crystal	space group	system	method	result	observed
Ba₄TiN₄	P1̄, triclinic	neutral N vacancy, N-rich conditions	DFT (r2SCAN)	formation energy E_f 2.54 eV	-
BaZn₂Sb₂	Pnma, orthorhombic	-	r²SCAN+rVV10	shear modulus 25 GPa; tensile modulus 64 GPa	-
TlSr₂₃Zr₄O₃₂	Cmmm, orthorhombic	-	r²SCAN0	crystal density 4.99 g/cc; formation energy with respect to competing phases 38 meV atom⁻¹	-
C49 HfSi2	Cmcm	(131) surface	DFT (r2SCAN)	vacuum work function 4.40 eV	HfSi2 (Cmcm): work function 4.51 eV (298 K)
AgInTeSe	Cc, monoclinic	-	r²SCAN+rVV10	theoretical E_gap 0.43 eV	-
MnGa15Bi8P8	C2	(201) surface	r²SCAN+rVV10	surface energy 0.72 J/m^2	-
Sc2NbNi9	P63/mmc	(0001) surface, slab: large	RPBE	E_ads(H) from RPBE -0.766 eV; energy of adsorption of CO (GGA-RPBE) -1.97 eV; ΔE_H* − ΔE_CO* from RPBE 1.21 eV	-
Ta6W	R-3	(32-51) surface	DFT (PBEsol)	surface energy 2.96 J/m^2	-